Within PBEsol, the band of the Si-H stretch of SiH bonded to Ge and two Si (one mode per cell) at the reacting site after the step SiH2* → SiH* + H* (bridging neighbouring atoms of two dimers in one row (Si and Ge)) on Si(001)-2×1 without spectator adsorbates (cell covering 2.4 square nanometres) (remark: the product may have lower forms) is found to have a harmonic frequency of 1982 cm⁻¹.